Calculated properties

rhombohedral Ag4NaSb2 in #166
functional: GGA-PBEsol
electronic density of states near the Fermi level (within about 0.2 eV): 0.285 states/eV per atom

orthorhombic BaCuEuSi3 in #70
functional: PBE+U
E_form: -0.45 eV per atom

AgKBr2 in P4/mmm
functional: PBE+D3(BJ)
volume per atom: 25.9 Å^3/atom

monoclinic Pb5Se3Te2 in #12, (001) plane strained biaxially by +0.5%
functional: GGA-PBEsol
volume per atom: 30.5 Å^3/atom